Computed values

Crystal  Symmetry  Functional  Calculated band-gap energy [eV]  expt.
BeCN2  Cc, No. 9  r2SCAN  4.0  -
ZrCo2Ag  P4/mmm, No. 123  r2SCAN  0.0  -
ZnWSiN4  P2_1, No. 4  r2SCAN  2.6  -
YCuO2  P4/mmm, No. 123  HSE06  0.0  YCuO2 (phase not stated): optical gap = 3.5 eV